crystal  system  method  remark  result
diamond-cubic germanium  Au$_\text{Ge}$, at the measured lattice, charge -2, spin 1/2, about Cs symmetry, nucleus: Ge with 3 Ge at 2.41 to 2.46 Å and 1 Au at 2.42 Å, 3.89 Å from the atom with the most spin, mean of 2 alike  hybrid DFT (HSE06)  sensitive to the k-mesh  site spin magnetisation (Voronoi-cell integration) 0.052 electrons; net s-electron spin within the atom's projector augmented-wave sphere 0.005 electrons; net p-electron spin within the atom's projector augmented-wave sphere 0.021 electrons; integrated d spin density inside the atomic PAW sphere 0.003 electrons
Ni monomer on Al(100)  -  r²SCAN+rVV10  -  shortest interatomic distance to Al at the top of the lowest hopping barrier 2.28 angstrom; transition-state height above the clean surface's topmost atom, for the lowest-barrier hop -0.43 angstrom; absolute value of the Hirshfeld-projected spin moment on the adatom, easiest-hop TS 0.00 Bohr magnetons